Computed values

formula, space group, theory, remark, net magnetization [μB/atom]
LaBiOS2, P4/nmm, r²SCAN+rVV10, -, 0.00
alpha'-Sr2SiO4, Pnma, r²SCAN+rVV10, -, 0.00
La3Pd4Ga7 intermetallic, C2/m, r²SCAN+rVV10, -, 0.00
Cu2ZnGeTe3S, Cm, hybrid DFT (HSE06), -, 0.00
NdHfIr intermetallic, P4/nmm, DFT (r2SCAN), 4f moments left out, 0.00
W2CuAl5, P4/mmm, DFT (r2SCAN), -, 0.00
CaMg(AsO4)F, C2/c, DFT (r2SCAN), -, 0.00
sodium neptunium oxide (Na4NpO5), I4/m, r²SCAN+U, -, 0.00
tantalum germanide (TaGe2), P6222, DFT-LDA, -, 0.00
Hf2Zn3Al3 intermetallic, P4mm, DFT (r2SCAN), -, 0.00
Ni2Bi3, R-3c, DFT (r2SCAN), -, 0.00
hafnium niobium germanide (Hf2NbGe2), P4/mbm, r²SCAN+rVV10, -, 0.00